DFT results

Task: estimate the DFT (r2SCAN) result for Ca2ScSbO6 (P2_1/c, no. 14).
Answer: m*_DOS (electrons) 0.81 m_e, effective conduction band density of states (300 K) 1.8e+19 cm⁻³, energy distance from the lowest conduction band to the next 0.00 eV, hole mass 4.4 m_e, valence-band density-of-states effective mass 7.2 m_e and hole effective density of states (Nv) at room temperature 4.9e+20 cm⁻³

Task: estimate the DFT (r2SCAN) result for HfPd2Cu (P4/mmm, no. 123).
Answer: reflectivity for light of wavelength 450 nm 43 %, reflectivity for light of wavelength 550 nm 50 %, reflectivity for light of wavelength 633 nm 47 % and reflectivity for light of wavelength 650 nm 46 %

Q: What does DFT (r2SCAN) give for ordered Hf0.5Ti0.5Cu (Pmmn, no. 59)?
A: The magnitude of C_Q(Ti) is 2.29 MHz, the position of the highest-frequency peak in the titanium NQR spectrum is 0.490 MHz, the copper electric field gradient (V_zz) is 1.44 ×10²¹ V/m², the quadrupole asymmetry parameter for copper is 0.23, the magnitude of C_Q(Cu) is 7.65 MHz and the position of the highest-frequency peak in the copper NQR spectrum is 3.86 MHz.

Task: estimate the DFT (r2SCAN) result for Mg8RuAu2 (Immm, no. 71).
Answer: reflectance trough wavelength 600 nm and reflectance at the dip 59 %

Task: estimate the DFT (r2SCAN) result for Cu3MoS4 (P-43m, no. 215).
Answer: rigidity modulus 17.6 GPa, Young's modulus (Y) 46.3 GPa, Poisson ratio 0.32, crystallographic density D_x 4.25 g/cc, bulk modulus −V(∂P/∂V) 42.3 GPa and universal elastic anisotropy index 0.04

Task: estimate the hybrid DFT (HSE06) result for C20H10F2N2O2 (P-1, no. 2).
Answer: calculated direct band gap 3.82 eV and calculated band gap with SOC 3.75 eV

Q: What does DFT (r2SCAN) give for EuPt2Si2 (P4/nmm, no. 129)?
A: The average Bader volume of Eu is 17.6 Å^3, the average Bader volume of Pt is 23.4 Å^3 and the average Bader volume of Si is 12.3 Å^3.

Q: What does r²SCAN with spin–orbit coupling give for MgTiSiO5 (Cc, no. 9)?
A: The valence-band spin-splitting energy is 1 meV and the energy separation of the spin-split conduction bands is 0.00 meV.

Task: estimate the DFT (r2SCAN) result for YPtAl4Ge2 (R-3m, no. 166).
Answer: g(E_F) 0.18 per eV per atom

Task: estimate the r²SCAN+U result for SrSnVF6 (P-31c, no. 163).
Answer: saturation magnetization 0.24 T

Q: What does DFT (r2SCAN) give for KTe3O6F (R-3, no. 148)?
A: The O 2p electron count per atom (filled states) is 5.0, the barycentre of the filled part of the O 2p band referenced to the valence band edge E_v is -2.85 eV, the F 2p electron count per atom (filled states) is 5.7 and the barycentre of the filled part of the F 2p band referenced to the valence band edge E_v is -3.66 eV.

Task: estimate the DFT (r2SCAN) result for SmPtAs (P63/mmc).
Answer: resistivity–mean free path product along the worst axis 44.0 ×10⁻¹⁶ Ω m²

Task: estimate the r²SCAN+rVV10 result for C14H12F12I2N2 (P-1).
Answer: B/G ratio 2.17, compressional wave velocity 3.00 km s⁻¹, transverse sound velocity 1.60 km s⁻¹, Debye-averaged speed of sound 1.79 km s⁻¹, T_Debye 237 K and minimum phonon thermal conductivity 0.68 W/(m K)

Q: What does r²SCAN+rVV10 shifted to the HSE06 gap give for C12H19Cl3O2 (P21)?
A: The direct absorption edge (α = 1 μm⁻¹) is 6.01 eV, the calculated absorption onset energy minus bandgap is 0.03 eV, the direct absorption edge (α = 10 μm⁻¹) is 6.88 eV, the optical absorption coefficient for vertical transitions at a wavelength of 589 nm is 0.00 per μm and the ideal solar cell efficiency η (thickness L = 0.5 μm, direct absorption) is 0.0 %.

Q: What does r²SCAN+rVV10 give for LaY2ScSb4 (P2/m)?
A: The resistivity–mean free path product along the worst axis is 98.1 ×10⁻¹⁶ Ω m².

Task: estimate the DFT (r2SCAN) result for BaPdCu (P-6m2, no. 187).
Answer: bare conduction-electron plasma energy E_p 4.13 eV, minimum principal-axis bare plasma energy ħω_p,min 2.91 eV, position of the lowest plasmon resonance 6.55 eV, interband threshold energy E_ib 0.39 eV, fraction of incident sunlight absorbed by an opaque specimen 54 % and visible transmittance T_vis at a film thickness of 10 nm 33 %

Task: estimate the DFT (r2SCAN) result for Sr2ZrPt7Ge3 (I-4m2, no. 119).
Answer: average QTAIM charge of Sr 1.42 e, average QTAIM charge of Zr 1.97 e, average QTAIM charge of Pt -0.81 e and average QTAIM charge of Ge 0.28 e

Q: What does DFT (r2SCAN) give for La5Au2C2 (Pbam, no. 55)?
A: The fractional change in magnetic moment per fractional change in volume is 0.66 and the bulk modulus −V(∂P/∂V) is 49.3 GPa.

Q: What does DFT (r2SCAN) give for Sc2RuGe (P4/mmm, no. 123)?
A: The minimum Sc–Ge interatomic distance is 2.82 angstrom and the minimum Sc–Ru interatomic distance is 2.82 angstrom.

Q: What does DFT (r2SCAN) give for Nb2WRh (P4/mmm)?
A: The niobium electric field gradient (V_zz) is 1.13 ×10²¹ V/m², the quadrupole asymmetry parameter for niobium is 0.00, the magnitude of C_Q(Nb) is 8.74 MHz, the position of the highest-frequency peak in the niobium NQR spectrum is 1.46 MHz, the tungsten electric field gradient (V_zz) is 11.8 ×10²¹ V/m² and the quadrupole asymmetry parameter for tungsten is 0.00.

Task: estimate the DFT (r2SCAN) result for CrAu8Zn2 (C2/m).
Answer: absolute local spin moment on Cr including SOC 3.74 Bohr magnetons and total spin moment M_spin with spin–orbit coupling (SOC) 3.98 μB per formula unit

Task: estimate the DFT (r2SCAN) result for LaYIn2 (Fm-3m, no. 225).
Answer: reflectivity for light of wavelength 450 nm 66 %, reflectivity for light of wavelength 550 nm 60 %, reflectivity for light of wavelength 633 nm 62 % and reflectivity for light of wavelength 650 nm 62 %

Q: What does DFT (r2SCAN) give for Ni2Ta9S6 (P-62m, no. 189)?
A: The reflectivity for light of wavelength 450 nm is 43 %, the reflectivity for light of wavelength 550 nm is 44 %, the reflectivity for light of wavelength 633 nm is 52 % and the reflectivity for light of wavelength 650 nm is 53 %.

Task: estimate the r²SCAN+U result for FePd3O6 (Cmmm).
Answer: mean Fe spin magnetic moment including the spin polarization it induces 4 Bohr magnetons